First-principles data

[PBE] ordered AlSe₀.₅S₀.₅, 2D sheet: a = 3.678 Å, vertical distance between the top and bottom atoms = 4.820 Å
[PBEsol] NbTiHfN₃ (C2), phosphorus substitutional on nitrogen (site 2 of 3), 1 in every 15 substituted: a = 5.422 Å, lattice constant b = 9.383 Å, lattice parameter c = 3.137 Å, average distance from the impurity site to the 6 nearest atoms = 2.380 Å, relative change in mean atomic volume = 3.597 %
[r²SCAN] anatase-type ZrO₂, nitrogen substitutional on oxygen, 1 in every 20 substituted: a = 4.026 Å, lattice parameter c = 10.70 Å, average distance from the impurity site to the 3 nearest atoms = 2.170 Å, relative change in mean atomic volume = 0.633 %
[LDA] ordered In₀.₄Ga₀.₆As₀.₆Sb₀.₄ (R3m): a = 4.204 Å, lattice parameter c = 52.06 Å
[LDA] AgTi₂ (I4/mmm): a = 2.852 Å, lattice parameter c = 11.80 Å, D_calc = 7.045 g/cc, mean distance to the closest neighbouring atom = 2.777 Å, shortest nearest-neighbor distance = 2.740 Å; vs observed: a = 2.96, c = 11.85 Å (MoSi2 type (C11b), converted to the accepted unit cell)
[PBEsol] CuScS₂ (P3m1): a = 3.702 Å, lattice parameter c = 5.917 Å, D_calc = 4.081 g/cc, mean distance to the closest neighbouring atom = 2.324 Å, shortest nearest-neighbor distance = 2.246 Å; vs observed: a = 3.733, c = 6.098 Å (trigonal, single crystal)
[r²SCAN] Ga6AsSb5 (Cm), Al substituting for Ga (site 6 of 6), 1 in 18: a = 15.92 Å, lattice constant b = 4.276 Å, lattice parameter c = 10.20 Å, average distance from the impurity site to the 4 nearest atoms = 2.668 Å, relative change in mean atomic volume = 0.004 %
[PBEsol] CdPbSSe (R3m): a = 4.091 Å, lattice parameter c = 22.95 Å, D_calc = 6.449 g/cc, mean distance to the closest neighbouring atom = 2.646 Å, shortest nearest-neighbor distance = 2.547 Å
[PBEsol] Mo₂W (Fmmm): a = 3.139 Å, lattice constant b = 4.448 Å, lattice parameter c = 13.30 Å, D_calc = 13.44 g/cc, mean distance to the closest neighbouring atom = 2.713 Å, shortest nearest-neighbor distance = 2.709 Å
[PBE] NiFeB₂ (Amm2): a = 2.993 Å, lattice constant b = 2.914 Å, lattice parameter c = 7.340 Å
[PBEsol] Zn₄Mg₃S₃Se₄ (Imm2): a = 3.987 Å, lattice constant b = 3.987 Å, lattice parameter c = 39.57 Å
[PBE+D3(BJ)] ordered W₀.₅Mo₀.₅S₁.₅Se₀.₅ (P3m1), nitrogen substitutional on sulfur (site 5 of 6), 1 in every 18 substituted: a = 3.175 Å, lattice parameter c = 24.44 Å, average distance from the impurity site to the 3 nearest atoms = 2.022 Å, relative change in mean atomic volume = -0.915 %